First-principles data

Calculations on the indium molybdenum telluride InMoTe$_{3}$ (Pm) with r2SCAN+rVV10 yield a density of 6.12 g/cm³, an energy above competing phases of 82 meV/atom and a cohesive energy of 3.51 eV/atom.
With r2SCAN, we obtain for the scandium indium oxide Sc$_{6}$In$_{2}$O (Fm-3m) a density of 4.73 g/cm³, an energy above competing phases of 24 meV/atom, a cohesive energy of 4.58 eV/atom and a states at Fermi level of 0.72 per eV per atom.
With r2SCAN, we obtain for the Sc-Hf-Ni compound ScHf$_{3}$Ni$_{2}$ (Fd-3m) a density of 10.52 g/cm³, a cohesive energy of 5.68 eV/atom and a states at Fermi level of 0.836 per eV per atom.
Calculations on AlCrB$_{2}$O$_{6}$ (R-3) with r2SCAN+U yield a density of 3.94 g/cm³ and an energy above competing phases of 0 meV/atom.